Compound, Space group, System, Method, Remark, Result
the reaction Si2Cl6* → 2 SiCl3* on Si-terminated tetragonal MoSi2(112) precovered with 4.8 Br per nm², -, 1.24 nm² cell, RPBE//rev-vdW-DF2, "the surface itself rearranges; the layer rearranges into a higher form than its reference, and a lower one may exist; the barrier may be too low, as DFT didn't follow the whole path; DFT didn't follow the whole path", apparent activation energy relative to the gas-phase reactant 4.96 eV
Li/Sc co-substituted wurtzite ZnO with cation-site fractions of 8.33% Li and 8.33% Sc, -, "fully relaxed, one Zn40Li4Sc4O48 SQS, uniform switching through the layered hexagonal (P6_3/mmc) structure", DFT (LDA), not checked against measurements, "polarisation switching barrier 59.8 meV per formula unit; reaction energy of polarization switching, E_final − E_initial, without dopant rearrangement -1.5 meV per formula unit; ½ΔP on switching, c-axis component 80.1 μC/cm²"
BCl3 on an otherwise clean Re(0001) surface, -, "coverage 0.95 per nm², reacted: split into BCl2 (on Re) and Cl (on Re), 1 B-Cl bond opened", rev-vdW-DF2, the same calculation in r2SCAN+rVV10 missed its lab check; other products may be lower, reactive adsorption energy relative to the gas-phase molecule (negative = exothermic) -2.31 eV
reaction Al(dmap)(CH3)2* → Al(CH3)2* + dmap* on Ni(111), -, dmap: 1-dimethylamino-2-propoxide, r²SCAN+rVV10//rev-vdW-DF2, "the same calculation in rev-vdW-DF2 missed its lab check; only an estimate, as no saddle converged; further bonds break past the saddle", apparent activation energy relative to the gas-phase reactant -0.46 eV
reactant complex of the gas-phase reaction Mo(N(CH3)2)4 + cyclo[OSiH2OSiH2] → Mo(OSiH2OSiH2N(CH3)2)(N(CH3)2)3, -, singlet; second reactant: a molecular model of a siloxane ring of two Si; surface modeled: silica, PBE0-D3(BJ)//ωB97X-D3(BJ) (ωB97X-V for some structures), not checked against measurements, enthalpy at 298 K with respect to the infinitely separated reactants -74.0 kJ mol⁻¹
GaF3(01-12) with one added GaF3 unit, -, "reaction Ga(NH3)* + 3 F* → GaF3(NH3)(g) at the added Ga atom (originally bonded to 6 F), in-plane supercell area: 2.01 nm2", ωB97M-V//r²SCAN+rVV10, not checked against measurements, E_des of the etch product 2.88 eV
the reaction H2O* → OH* + H* on Mo(110) precovered with 1.1 PhMe per nm², -, 1.75 nm² cell, rev-vdW-DF2, this method missed its lab check on clean surfaces' barriers, reaction barrier measured from the adsorbed reactant 0.39 eV; transition-state energy relative to the separately adsorbed products 1.83 eV
bare rutile TiO2(110), -, "ordered monolayer of the carboxylic acid C7H5F9O2 (R-COOH → RCOO* + H*, R = 1H,1H,2H,2H-perfluorohexyl, H* on a surface anion), grafting density 2.09 molecules/nm², 2 per simulation cell", BEEF-vdW on rev-vdW-DF2 geometries, not checked against measurements; sensitive to the slab's thickness, SAM formation energy per molecule vs the unfunctionalized surface and gas-phase precursor (negative if exothermic) -1.87 eV
short-circuited Cr(111)/wurtzite AlN(0001)/Cr(111) capacitor, -, "8 cation layers, mismatch taken up by straining the bcc Cr, abrupt interfaces, no domain walls", RPBE on r²SCAN+rVV10 geometries, the same calculation in HSE06 missed its lab check; an electrode reconstructed, electron barrier height for polarization directed away from the interface 1.85 eV; electron injection barrier at the electrode to which the polarization points 2.26 eV; p-type Schottky barrier with polarisation pointing away from the interface 2.50 eV; hole Schottky barrier height with polarization pointing toward the interface 2.09 eV
Co, P63/mmc, "randomly distributed N interstitials, 12.0 per 100 host sites, ferromagnetic initial configuration", DFT-PBEsol, -, density 9.07 g cm⁻³; volume dilatation referred to a perfect lattice of as many sites (uncertain by no less than 0.5 percentage points) 7.3 %
"indium gallium oxide (amorphous, 1 In per 2 Ga)", -, "Ga atom (bonded to 4 O; to 5 O without the defect; 2.40 Å from the defect) at an O vacancy (charge 0; the missing O was bonded to 1 In and 2 Ga; nearest metals Ga at 1.5 Å, In at 1.9 Å, Ga at 2.4 Å, In at 3.2 Å and Ga at 3.6 Å)", LAK on r²SCAN geometries, such values missed their lab check; a learned potential made the glass, ⁷¹Ga C_Q 20.1 MHz
α-Al2O3, R-3c, "La on Al's site next to a vacancy of O, net spin 1 μB at charge -1 and 0 μB at charge -2", DFT-r2SCAN, "the spin is unsure; a lower electronic state was found; one charge would lose its carrier to a band; such barriers missed their lab check, and real ones can be far lower", "classical electron capture barrier at charge -1 from the configuration coordinate diagram 0.34 eV; activation barrier for capture of an electron at charge -1, Marcus model 0.33 eV"
hydroxylated (101) face of α-cristobalite SiO2 with 4.9 OH nm⁻² present as single silanols, -, "band of the O-H stretch of weakly hydrogen-bonded OH bonded to Si (the higher in wavenumber of 2 such; 2 modes per cell) at the reacting site before the step O-SiMe3* + HfCl4 → O-HfCl3* + SiMe3Cl (earlier: SiMe3(NMe2) binds at O-H and loses NMe2 as HNMe2), slab model with a cell area of 1.6 nm²", r²SCAN+rVV10, such values missed their lab check in r2SCAN+rVV10; rough for a hydrogen-bonded group, anharmonic vibrational frequency in the Morse approximation 3556 cm-1
Ir(acac)(CO)2 adsorbed on Ir(211) precovered with 7.7 CO per nm², -, "1.82 nm² cell, acac: acetylacetonate", RPBE//rev-vdW-DF2, the same calculation in rev-vdW-DF2 missed its lab check on clean surfaces; an adsorbed state may be short-lived; it may split as it lands, "ΔE_ads (negative for stable adsorption) 1.91 eV; change in adsorbate binding energy from the clean surface (positive = weakened, negative = strengthened) 3.88 eV"
"indium zinc oxide (amorphous, 1 In per 3 Zn)", -, "O atom (bonded to 2 In and 2 Zn; 3.58 Å from the defect) at an O vacancy holding two H (charge +2; as one H on metal and a hydroxyl; the missing O was bonded to 3 In and 1 Zn; nearest metals Zn at 1.7 Å, In at 2.0 Å, In at 2.6 Å, In at 3.0 Å and In at 3.6 Å)", DFT-r2SCAN, "not checked against measurements; a learned potential made the glass; without the cell's charged background, about 0.2 eV higher per unit of positive charge; with the core hole its sign may differ", initial-state O 1s core-level binding energy shift relative to the O average in the defect-free film 0.12 eV; initial-state oxygen 1s core-electron binding energy minus that of the same atom without the defect 0.21 eV
alpha-BeO, -, Ar interstitial (Ar_i), G0W0@r²SCAN + r²SCAN relaxation energies, the carriers may be the host's own; a lower state may be missing; an unsure finite-size correction; the host's gap may be too narrow; the carriers probably lie mostly on the host's atoms; the guest may have taken a host atom's site; not converged with the cell's size; not checked against measurements, (+2/0) thermodynamic transition level above the valence band edge 3.90 eV
Mo2C, Pbcn, "Mn diffusing by the vacancy mechanism, replacing molybdenum, paired with a molybdenum vacancy, axes a < c < b, rich limits from the pure elements or spontaneous vacancy formation, competing compounds not considered", DFT-r2SCAN, this method missed its lab check; a lower path may be missing; diffusion in real samples may be far faster, diffusion activation energy at the equilibrium vacancy concentration under Mo-rich conditions 4.95 eV; diffusion activation energy at the equilibrium vacancy concentration under C-rich conditions 4.69 eV
GaAs, -, "Mo interstitial (Mo_i), at the lowest point of the migration energy curve", DFT-PBEsol, the same calculation in r2SCAN missed its lab check, isotropic elastic dipole in charge state 0 (positive for lattice expansion) 2.6 eV
grain-boundary diffusion of Si in the fcc Rh Σ5 (001) twist boundary, -, -, DFT-PBEsol, the same calculation in r2SCAN missed its lab check, "E(substitutional Si) − E(most stable Si state there) 0.00 eV; relative energy of the substitutional Si–vacancy pair on Rh sites, referenced to the most stable Si state there 1.23 eV; energy of the Si interstitial/interstitialcy relative to the lowest-energy Si configuration there 0.62 eV"
gaseous GeH2MeCl, -, name: chloro(methyl)germane, binary-encounter-Bethe (BEB) theory on Hartree-Fock orbitals with an ωB97M-V threshold, this method missed its lab check, maximum total ionisation cross section by electron impact 10.1 Å²
Sr/Ge co-substituted wurtzite AlN with cation-site fractions of 8.33% Sr and 8.33% Ge, -, "fully relaxed, one Al40Sr4Ge4N48 SQS, uniform switching through the layered hexagonal (P6_3/mmc) structure", DFT-r2SCAN, the same calculation in r2SCAN+rVV10 missed its lab check; real films switch at far lower fields, "E_c (intrinsic, max. path slope, forward) 38.6 MV/cm; intrinsic E_c from the steepest slope of the path (backward) 38.6 MV/cm"
rs-GaN with 4.17 cation% Be and 4.17 cation% Sn, -, "zero external stress, random alloy modelled by one Ga44Be2Sn2N48 SQS", DFT-PBEsol, not checked against measurements, a-axis lattice constant 4.242 Å
amorphous indium gallium zinc oxide with an atomic ratio of In:Ga:Zn = 4:1:1, -, "O atom (bonded to 3 In; 3.04 Å from the defect) at an O vacancy with one H 4.0 Å away (charge -1; as H on metal; the missing O was bonded to 4 In; the metals nearest to the vacant site are In at 1.7 Å, In at 1.9 Å, In at 2.0 Å, Zn at 3.7 Å and Ga at 3.8 Å)", DFT-r2SCAN, "not checked against measurements; a learned potential made the glass; metals trap two of the electrons, and in HSE06 such forms are almost never as stable as charge +1; without the cell's charged background, about 0.2 eV higher per unit of positive charge; with the core hole its sign may differ", initial-state O 1s core-level binding energy shift relative to the O average in the defect-free film -0.59 eV; initial-state oxygen 1s core-electron binding energy minus that of the same atom without the defect 0.11 eV
4H-SiC, P63mc, "Ge on Si's site next to vanadium (V, which isn't a vacancy) on Si's site, 4H polytype, charge 0, spin 1/2, on the hexagonal site of Si and the quasi-cubic site of Si, about Cs symmetry, nucleus: Ge with 4 C at 1.95 to 1.97 Å, part of the defect, 3.14 Å from the atom with the most spin", PBEsol on HSE06 geometries, -, nuclear quadrupole coupling constant C_Q of ⁷³Ge -8.57 MHz; net unpaired spin inside the atomic Voronoi polyhedron -0.001 electrons